At the r²SCAN level, a sheet of Bi2Sb2SeSTe4 shows a mean nearest-neighbor separation of 2.924 Å, a vertical height h between the lowest and highest atoms of 7.143 Å, a lattice parameter a of 4.238 Å, a lattice parameter b of 7.379 Å, a mean bond length at the Se site for 6-fold coordination of 3.057 Å and a mean bond length at the S site for 6-fold coordination of 3.015 Å.